Simulation summary

compound & system & theory & remark & distance between the attacked B and the leaving O [Å] & distance of the molecule's chlorine atom from the attacked boron atom [Å] & Cl–H distance (Cl from the molecule, H the transferred atom) [Å] & O···H distance (leaving atom to transferred atom) [Å] \\
\hline
borosilicate glass (Si$_{30}$B$_{8}$O$_{72}$ model, Si:B = 15:4) & reaction B-O + HCl → B-Cl + H-O of one molecule with one B-O bond, single bond site chosen for a low-lying transition state (B–O, 1.36 Å), B attacked with 3 O bonded, O leaving with 1 B and 1 Si bonded at 138° to the bond, in the final (product) state & r²SCAN+rVV10 & the glass is a bond-switching model; the attacked bond doesn't fully break & 1.65 & 1.86 & 2.79 & 0.99 \\